[VASP (PBE+U)] Ag(100)|NiO|MnO at −1% strain: work function Φ = 2.89 eV, ordering energy ΔE = 36.4 meV, work of separation = 0.466 J m⁻²
[VASP (PBEsol with hybrid band edges)] Ag-doped ZnTe (10^20.7 cm⁻³) grown at 1000 °C with an anion share of 1: log10 of the p-type carrier density in 1/cm³ = 19.52, log10 of the number of compensating elementary charges per cm³ = 19.75, log10 of the solubility limit in cm⁻³ = 20.29, supersaturation Δμ = 0.0643 eV
[VASP (PBEsol)] GaSb, doped with 10^20.3 cm⁻³ Be, grown at 600 °C with anion share 1 (remark: in holes, at the solubility limit): doping limit in cm⁻³ (log10) = 20.48
[VASP (PBEsol, Makov-Payne)] threefold vacancy beside Si in ZrO2 at Δμ(O) = −4.5 eV: thermal ionisation energy of the first trapped electron = 0.645 eV, first-electron optical trap depth = 1.44 eV, binding energy Eb = 0.823 eV
[r²SCAN] orthorhombic SmF3 (remark: 4f moments left out): magnetic moment per atom = 0.0 μ_B/atom
[r²SCAN] Ni3As2S2 [P-3m1, trigonal]: E_form = -0.3 eV per atom
[HSE] BaMg2(SO4)3 [R-3c, rhombohedral]: theoretical Eg^dir = 7.26 eV
[GGA-PBE] tetragonal Mo2B (211): γ_surf = 2.9 J m⁻²
[r²SCAN] SmIrSi [I41md]: ρ_calc = 10.02 g cm⁻³, energy relative to competing phases = 21 meV atom⁻¹, Fermi-level density of states = 0.38 per eV per atom
[r2SCANh] BeSiAs2 [Pmc2_1, orthorhombic]: magnetic moment per atom = 0.0 μ_B/atom
[r2SCAN+rVV10, from the elastic constants] intermetallic YScAu2 [Fm-3m, cubic]: vL (polycrystal) = 3.64 km s⁻¹, polycrystalline transverse sound velocity = 1.50 km s⁻¹, Debye characteristic temperature from elastic data = 182 K
[r2SCAN+rVV10, against HSE06's band edges] K2ZnO2 (potassium zinc oxide) [Ibam, orthorhombic], N atom occupying an O lattice site: defect donor level below the conduction band edge = 2.99 eV, dopant's acceptor transition level relative to the VBM = 2.49 eV, ionisation energy of the defect's deepest level with respect to the closer band edge = 1.32 eV